regular Si-O bond near the interface of SiO2 on Si(001), 0.7 Å into the amorphous SiO2 from interface 1, total charge 0, reaction: among the atoms of Si-O + H2O, a step that breaks O-H and forms Si-O and O-H / HSE06 (remark: one path at one site in one model; the reactants have a lower arrangement; not checked against measurements) / energy change of the reaction (products minus reactants): 0.73 eV